Calculated properties

With GFN1-xTB (tight binding), we obtain for Mo3ReS4Se4 (P3m1) (remark: doubtful: it relaxed to a cell whose proportions differ from the given one's by over 8%) a DOS within ~0.4 eV of EF of 0.276 states/eV per atom.
Calculations on Al₂NbTi (No. 38) with optB88-vdW yield a DOS within ~0.4 eV of EF of 0.671 states/eV per atom.
Calculations on VTaN₂ (No. 187) (P-6m2 ordered phase, 100% dissimilar pairs) with PBEsol yield a DOS within ~0.4 eV of EF of 0.571 states/eV per atom and an energy relative to the P3m1 ordering of -5.151 meV/atom.
Calculations on Mo₂W₃HfN₆ (No. 164) (at 8 gigapascals) with PBE yield a DOS within ~0.4 eV of EF of 0.381 states/eV per atom.
Calculations on Ni6AuCu2Sn3 (P-3m1) (+1% biaxial strain in the (0001) plane) with PBEsol yield a DOS within ~0.4 eV of EF of 0.547 states/eV per atom, a strain energy of 2.677 meV/atom and an avg. in-plane stress (+ = tension) of 3.201 GPa.
With r2SCAN, we obtain for monoclinic CoSb₂ (No. 14) a DOS within ~0.4 eV of EF of 0.221 states/eV per atom.
With r2SCAN, we obtain for lacunar spinel V4GaSe8 (F-43m) a DOS within ~0.4 eV of EF of 0.412 states/eV per atom, a spin polarisation of the electronic states near the Fermi level of 21.58 % and a maximum local spin moment of 1.401 Bohr magnetons.
Calculations on Mo₃W (No. 12) (R-3m ordering) with PBEsol yield a DOS within ~0.4 eV of EF of 0.611 states/eV per atom and an energy relative to the P2/m ordering of 0.041 meV/atom.
With LDA, we obtain for AuAlS2 (P4/mmm) a DOS within ~0.4 eV of EF of 0.325 states/eV per atom.
With r2SCAN+D3(BJ), we obtain for ReMo₂WS₈ (No. 8) (under uniaxial strain of -1.5% in the [010] direction) a DOS within ~0.4 eV of EF of 0.216 states/eV per atom, a strain energy of 2.199 meV/atom and a σ (uniaxial, tension positive) of -2.747 GPa.
Calculations on Nb₂Hf₃O₁₀ (No. 139) ((001) in-plane biaxial strain of -1.2%) with r2SCAN (remark: doubtful: the average over energy may be far from the value at the Fermi level itself, and can even change the other way) yield a DOS within ~0.4 eV of EF of 0.544 states/eV per atom.
With r2SCAN, we obtain for NaTe2O6 (Fd-3m) a DOS within ~0.4 eV of EF of 0.061 states/eV per atom.
Calculations on BeVMn (Ama2) with AM05 yield a DOS within ~0.4 eV of EF of 0.831 states/eV per atom.
With r2SCAN+rVV10, we obtain for Sn₂SSe₃ (No. 187) a DOS within ~0.4 eV of EF of 0.314 states/eV per atom.
Calculations on rutile VO₂ (No. 136) (antiferromagnetic order between adjacent (001) planes) with PBE yield a DOS within ~0.4 eV of EF of 0.801 states/eV per atom, a maximum local spin moment of 0.009 Bohr magnetons and a relative energy vs. FM start of 82.42 meV per V atom.
Calculations on Ti₈Si₅Ge₃ (No. 6) with PBE yield a DOS within ~0.4 eV of EF of 0.571 states/eV per atom.